Compound  Space group  Case  Functional  Result
MnPd2As  Fm-3m, cubic  (331) surface  r²SCAN  surface energy 0.92 J/m²
LaPtSi2  Cmcm, orthorhombic  -  r²SCAN  shear modulus 65 GPa; Young's modulus 166 GPa
Ni7PdSi8  P-1, triclinic  (11-2) surface, no spin  r²SCAN  surface energy 1.74 J/m²
chalcopyrite LiAlTe2  -  -  HSE  formation energy -0.86 eV per atom
monoclinic Rb2MoO4  -  -  HSE  calculated least direct gap 6.11 eV
TiIrSi  Pnma  -  r²SCAN  phonon-limited resistivity at 300 K along the best direction in r2SCAN 127.49 μΩ cm
SrSn3O4  P-62c, hexagonal  -  HSEsol, of the electrons alone, at long wavelengths  birefringence 0.109; refractive index 2.397
Sr4BiAsO  I4mm, tetragonal  -  r2SCAN+rVV10  lattice thermal conductivity along a at 300 K by the Boltzmann equation in r2SCAN 2.08 W/(m K); lattice thermal conductivity along b at 300 K by the Boltzmann equation in r2SCAN 2.08 W/(m K); lattice thermal conductivity along c at 300 K by the Boltzmann equation in r2SCAN 1.53 W/(m K); free path beyond which half of the heat is carried at 300 K by the Boltzmann equation in r2SCAN 22.7 nm; mean lattice thermal conductivity with one isotope of each element at 300 K by the Boltzmann equation in r2SCAN 1.90 W/(m K); share of the heat-carrying phonons' scattering that is by four-phonon collisions at 300 K by the Boltzmann equation in r2SCAN 10.7 %